Simulation summary

Crystal & System & Method & Calculated band gap [eV] & lab value \\
\hline
chalcopyrite-type ZnGeP$_{2}$ & +3.6% equibiaxial strain in (001) & r2SCAN & 1.14 & unstrained ZnGeP2 (I-42d): band gap 2.2 eV \\